The etch step *Ga + *AsH + HF(g) + H2O(g) → *Ga-F + *AsH-H + H2O(g) (HF splitting its H-F bond over Ga and AsH, with H2O as the proton's relay) on GaAs(100)-(2 × 2) As-dimer surface, each dimer holding one H (1.28 nm² slab cell) was studied in ωB97M-V//r2SCAN+rVV10 (remark: not checked against measurements), where its coadsorption energy of the two molecules before reaction (negative = bound) equals -0.87 eV, its ΔE (separated reactants → separated products) equals -0.23 eV, its ΔE_rxn (separated reactants → adsorbed products, before desorption) equals -0.40 eV and its desorption energy of the product molecule equals 0.17 eV. HCOOH* → HCOO* + H* on Mo(110) already carrying 10.7 × 10¹⁴ CO/cm² (slab cell with a surface area of 1.12 nm²) was studied in optB88-vdW//rev-vdW-DF2 (remark: the same calculation in rev-vdW-DF2 missed its lab check on clean surfaces' barriers), where its activation energy (Ea) relative to the adsorbed reactant state equals 0.83 eV, its Ea,rev (from separately adsorbed products) equals 1.72 eV and its transition-state energy relative to that on the clean surface, both referenced to the gas phase equals 1.20 eV.